First-principles data

- anatase (TiO$_2$), Cu-for-Ti substitution, charge -1, spin 1, about D2d symmetry, nucleus: Ti with 6 O at 1.87 to 1.98 Å, 3.74 Å from the atom with the most spin, mean of 4 alike: DD-PBE0 on HSE06 geometries (remark: not checked against measurements) quadrupole coupling eQVzz/h of ⁴⁷Ti -9.18 MHz